Simulation summary

V2Ru3Zn (P4/mmm), neutral V vacancy, V-rich by r²SCAN -> formation energy 2.5 eV
tritin tetroxide (P2$_1$/c, #14) by r2SCAN+rVV10 -> energy above hull 25 meV/atom, cohesive energy 4.76 eV/atom, density 6.18 g/cm³, formation energy with spin-orbit coupling -1.640 eV/atom
CdTe0.257S0.743 (F-43m), random alloy by r2SCAN+rVV10 -> mixing energy 21.0 meV/atom, interaction parameter 0.220 eV per shared site, density 5.16 g/cm³, volume above Vegard's law -0.5 %
molybdenum trioxide (P6$_3$/m, #176), copper interstitial defect by HSE (remark: further charges may be stable) -> transition level above valence band (+2/+1) 1.63 eV, transition level below conduction band (+2/+1) 2.69 eV, transition level above valence band (+1/0) 3.69 eV, transition level below conduction band (+1/0) 0.63 eV
ε-Bi2O3 (Pccn), (100) surface, ending in Bi over O, from the bulk band edges by HSE -> electron affinity 2.2 eV
SnCdCu$_2$Te$_4$ (I$\bar{4}$2m, #121), vacant tin site by r2SCAN+rVV10 with HSE06 band edges -> unpaired electrons (charge -2) 2, unpaired electrons (charge -3) 1
wurtzite GaN (P63mc), Be on Ga's site next to Ca on Ga's site by HSE (remark: the host may rearrange around Be_Ga–Ca_Ga(+1)) -> binding energy (positive if they attract) (Fermi level at the valence band's top) 1.38 eV
sodium ditellurite (C2/c, #15), tellurium interstitial by r2SCAN with HSE06 band edges (remark: further charges may be stable) -> zero phonon line (electron capture at charge +2) 2.07 eV, relaxation energy (electron capture at charge +2) 1.35 eV, mean phonon energy (electron capture at charge +2) 29 meV, lower bound on the Huang Rhys factor (electron capture at charge +2) 46.5, classical barrier to nonradiative capture (electron capture at charge +2) 0.10 eV, emission peak if radiative (electron capture at charge +2) 0.73 eV
V$_2$Ba$_2$Te$_2$O$_{11}$(100) surface (P2$_1$/m, #11), top layer O (out of VO), then O, V (out of VO) and O by r²SCAN -> filled surface states above valence top 0.81 eV, tensile surface stress averaged over directions -0.1 N/m
C (Fd-3m), Ge on C's site next to Sn on C's site by HSE (remark: Ge_C–Sn_C(+2) may not be converged) -> binding energy (positive if they attract) (Fermi level at the valence band's top) -1.77 eV
BaGeSiS$_4$ (P2$_1$/m, #11), gallium replacing germanium, growth conditions giving the lowest defect formation energy by r2SCAN+rVV10 with HSE06 band edges -> formation energy with Fermi level at valence band top (charge +1) -0.31 eV, formation energy with Fermi level at valence band top (charge 0) 1.52 eV, formation energy with Fermi level at valence band top (charge -1) 3.04 eV
Zn$_2$Cd$_2$TeSe$_3$(101) surface (C2, #5), top layer ZnSe, then Cd$_2$TeSe, from the bulk band edges by HSE -> ionization energy 6.1 eV